First-principles data

Crystal; Symmetry; Functional; Electron band mass [mₑ]
C11H11CaNO7; P-1; r2SCAN+rVV10; 5.30
HgI2-type zinc chloride; -; r2SCAN+rVV10; 0.39
CeAc(BO3)2; C2/c; r2SCAN+U; 19.00
C20H16N2; P2_1; r2SCAN+rVV10; 3.70
Tl2FeVF6; I4/mmm; r2SCAN+U; 0.47
C6N4S2Cl2; P2_1/c; r2SCAN+rVV10; 2.00
magnesium zinc oxide (MgZn2O3); Cc; r²SCAN; 0.28
barium silver scandium selenide (BaAgScSe3); P2_1/m; r2SCAN+rVV10; 0.56
RbClF4; I4/mcm; r²SCAN; 2.00
tetraarsenic tetrasulfide (As4S4); C2/c; r2SCAN+rVV10; 1.20
bis(hydrazine)manganese(II) chloride (MnN4H8Cl2); C2/m; r2SCAN+rVV10; 4.70
silver magnesium gallium fluoride (Ag2MgGaF7); Imma; r²SCAN; 0.55
lithium sodium carbonate (NaLiCO3); P1; r²SCAN; 0.78
potassium calcium manganese fluoride (K4CaMn3F12); Im-3m; r2SCAN+U; 0.54
LiPaSb2S6; R3; r2SCAN+rVV10; 22.00
C20H14F4I2N4O2; P-1; r2SCAN+rVV10; 3.30
yttrium dititanate (Y2Ti2O7); C2/m; r²SCAN; 8.10
Rh(SO4)F; P-1; r²SCAN; 2.80
cesium manganese indium chloride (Cs2MnInCl6); R-3m; r2SCAN+U+rVV10; 0.46
cesium bismuth selenide (CsBi3Se5); Pnma; r2SCAN+rVV10; 0.25
C28H22N2O18Sm2; P-1; r2SCAN+rVV10; 16.00
Na2Cr(CO3)(PO4); P2_1/m; r2SCAN+U; 5.80
C14H18Br2N2; P1; r2SCAN+rVV10; 3.10
Rb5CmO4; Pmmn; r2SCAN+rVV10; 0.48